Computed values

Within ωB97M-V//r2SCAN+rVV10, the reaction O-H* + HfCl4 → O-HfCl3* + HCl at a full inhibitor layer of acetylacetone (enol) (bound by Hacac + OH* → C5H7O2* + H2O; 3.0 per nm²) on m-ZrO2(-111) hydroxylated with 4.5 bridging OH nm⁻² (1.33 nm² cell) (remark: not checked against measurements; from a constrained structure, not a true saddle) is found to have a transition-state energy referenced to the reactants at infinite separation of -0.22 eV, an activation barrier from the adsorbed state of 0.20 eV and a change in transition-state energy on inhibition, inhibited minus uninhibited, most favourable site on each surface of 2.19 eV.
Within hybrid DFT (HSE06), B interstitial inside the layer of free-standing monolayer 2H-MoSe2 (remark: such sites, shapes and spins missed their lab check) is found to have a M_tot (spin only, q = +1) of 0.0 μB, a d_min(B–Mo) in charge state +1 of 1.97 Å, a net atomic charge of B from Bader analysis, charge state +1 of -0.02 e, a M_tot (spin only, q = 0) of 1 μB, a d_min(B–Mo) in charge state 0 of 2.03 Å and a net atomic charge of B from Bader analysis, charge state 0 of 0.01 e.